{"compound": "monoclinic hafnia", "space_group": "P2_1/c, no. 14", "system": "missing Hf atom (v_Hf), charge -3, spin 1/2, about C1 symmetry, nucleus: Hf with 7 O at 2.05 to 2.25 Å, 4.05 Å from the atom with the most spin", "method": "DFT-HSE06", "remark": "this charge is never the stable one; the isotropic part lacks core polarization", "Hf-177 isotropic HFCC [MHz]": 11.6, "dipolar ¹⁷⁷Hf hyperfine coupling constant T (A∥ = a_iso + 2T) [MHz]": 2.45}